DFT results

Formula  Symmetry  Case  Functional  Remark  Result
Au atom inserted into amorphous HfSiO4  -  charge q = +2, EF − E_VBM = Eg/2, mean of the per-cell minimum-energy sites  r2SCAN  not checked against measurements; a learned potential made the glass  heat of solution relative to bulk Au 3.66 eV; insertion energy relative to an isolated Au atom 0.23 eV
Ti2AlC  P63/mmc  Fe-for-Ti substitution (Fe_Ti)  r2SCAN  not checked against measurements  solution energy of Fe relative to bulk Fe and bulk Ti 2.25 eV
TiSi  Pnma  Y on Ti's site, rich limits set by the pure elements or spontaneous vacancies, ignoring other compounds  r2SCAN  not checked against measurements  solution energy of Y under Ti-rich conditions, relative to bulk Y 1.21 eV; solution energy of Y under Si-rich conditions, relative to bulk Y -0.40 eV
V atom inserted into amorphous Ti42Si8N50  -  relaxed from the largest voids, site-averaged  PBEsol on r2SCAN geometries  not checked against measurements; a learned potential made the glass  heat of solution relative to bulk V -0.85 eV
VN (vanadium(III) nitride)  P-6m2  Mn-for-vanadium substitution (Mn_V), rich limits from the elemental reference phases or the onset of spontaneous vacancy formation, neglecting secondary compound phases  r2SCAN  not checked against measurements  solution energy of Mn under V-rich conditions, relative to bulk Mn 2.32 eV; solution energy of Mn under N-rich conditions, relative to bulk Mn -0.39 eV
MoC (molybdenum monocarbide)  P-6m2  Y-for-Mo substitution (Y_Mo)  PBEsol on r2SCAN geometries  not checked against measurements  solution energy of Y relative to bulk Y and bulk Mo 3.52 eV
TaN (tantalum(III) nitride)  P-62m  Hf-for-Ta substitution (Hf_Ta), lowest-energy inequivalent site  RPBE on r2SCAN geometries  not checked against measurements; may not be converged with the cell's size  solution energy of Hf relative to bulk Hf and bulk Ta -1.36 eV
Co atom inserted into amorphous MgAl2O4  -  charge q = -1, EF − E_VBM = Eg/2, mean of the per-cell minimum-energy sites  DD-PBE0 on r2SCAN geometries  not checked against measurements; a learned potential made the glass  insertion energy relative to an isolated Co atom 1.65 eV
Mo3Si (trimolybdenum silicide)  Pm-3n  Sn-for-Si substitution (Sn_Si)  RPBE on r2SCAN geometries  not checked against measurements  solution energy of Sn relative to bulk Sn and bulk Si 1.79 eV
an extra Mo atom in amorphous Na2Si2O5  -  charge +1, Fermi level at mid-gap, mean over cells' lowest sites  PBEsol on r2SCAN geometries  not checked against measurements; a learned potential made the glass  heat of solution relative to bulk Mo 3.37 eV; insertion energy relative to an isolated Mo atom -3.75 eV
Ta5N6  P63/mcm  interstitial Ni atom (Ni_i)  r2SCAN  not checked against measurements; the ideal crystal is unstable in this method  heat of solution of Ni from bulk nickel 2.58 eV
TiAl3  I4/mmm  V on Al's site, the lowest of the inequivalent sites  r2SCAN  not checked against measurements  solution energy of V relative to bulk V and bulk Al 0.75 eV
TiAlN2  I41/amd  one P atom captured by the Al monovacancy, 3 N adjacent to P, one Ti relocated from its regular position to one of the Al sites, including the cost of creating the vacancy, reference states: gaseous P2 for P, pure Al for the removed atom  PBEsol on rescaled r2SCAN geometries  not checked against measurements  dissolution energy neglecting zero-point vibrations 3.13 eV; dissolution energy with r2SCAN zero-point correction 3.18 eV
Ir atom inserted into amorphous Si2N2O  -  charge q = +1, EF − E_VBM = Eg/2, mean of the per-cell minimum-energy sites  HSE06 on r2SCAN geometries  not checked against measurements; a learned potential made the glass; the guest binds to a flaw of the glass in some cells  insertion energy relative to an isolated Ir atom -2.81 eV
Pd2Si (dipalladium silicide)  P-62m  Mo-for-Pd substitution (Mo_Pd), lowest-energy inequivalent site  optB86b-vdW on r2SCAN geometries  not checked against measurements  solution energy of Mo relative to bulk Mo and bulk Pd 1.75 eV
Ni2Al3  P-3m1  interstitial Cl atom (Cl_i), lowest-energy site, Cl referenced to HCl with H2 as by-product  r2SCAN+rVV10 on rescaled r2SCAN geometries  not checked against measurements; the lowest interstitial has a host atom off its site, which may take a high barrier to reach; in the undisturbed crystal it would dissolve less, bind to vacancies much more strongly and perhaps move faster  dissolution energy neglecting zero-point vibrations 2.77 eV; dissolution energy with r2SCAN zero-point correction 2.76 eV
TaC (tantalum(IV) carbide)  Fm-3m  interstitial Ga atom (Ga_i)  r2SCAN  not checked against measurements; it pushes an atom of C off its site  heat of solution of Ga from bulk gallium 9.00 eV
RuSi (ruthenium monosilicide)  Pm-3m  Al-for-Ru substitution (Al_Ru), rich limits from the elemental reference phases or the onset of spontaneous vacancy formation, neglecting secondary compound phases  RPBE on r2SCAN geometries  not checked against measurements; may not be converged with the cell's size  solution energy of Al under Ru-rich conditions, relative to bulk Al 2.12 eV; solution energy of Al under Si-rich conditions, relative to bulk Al 1.65 eV
an extra Ir atom in amorphous Ta3N5  -  charge +3, Fermi level at mid-gap, mean over cells' lowest sites  PBEsol on r2SCAN geometries  not checked against measurements; a learned potential made the glass  heat of solution relative to bulk Ir -0.16 eV; insertion energy relative to an isolated Ir atom -8.53 eV
Cd atom inserted into amorphous Si3N4  -  charge q = +2, EF − E_VBM = Eg/2, mean of the per-cell minimum-energy sites  PBEsol on r2SCAN geometries  not checked against measurements; a learned potential made the glass; the guest binds to a flaw of the glass in some cells  heat of solution relative to bulk Cd 1.79 eV; insertion energy relative to an isolated Cd atom 0.60 eV
TiSi2 (titanium disilicide)  Fddd  Sb-for-Ti substitution (Sb_Ti)  optB86b-vdW on r2SCAN geometries  not checked against measurements  solution energy of Sb relative to bulk Sb and bulk Ti 5.19 eV
W interstitial in hydrogenated amorphous silicon carbonitride (a-SiCN:H, 39 at.% H)  -  charge q = +1, EF − E_VBM = Eg/2, mean of the per-cell minimum-energy sites  PBEsol on r2SCAN geometries  not checked against measurements; the glass is a bond-switching model  heat of solution relative to bulk W 4.33 eV; insertion energy relative to an isolated W atom -4.82 eV
V2N  P-31m  Ga on V's site, rich limits set by the pure elements or spontaneous vacancies, ignoring other compounds  r2SCAN  not checked against measurements  solution energy of Ga under V-rich conditions, relative to bulk Ga 2.75 eV; solution energy of Ga under N-rich conditions, relative to bulk Ga 1.11 eV
non-crystalline SiOₓ of composition x = 1.75 (Si40O70 cell)  -  one NH3 molecule, at the minimum-energy site of one simulation cell, centre 2.29 Å from the closest atom of the guest-free glass, closest contact H···O = 1.94 Å  rev-vdW-DF2 on r2SCAN+rVV10 geometries  not checked against measurements; the glass is a bond-switching model  dissolution energy (referenced to the free gas, negative if favorable) -0.57 eV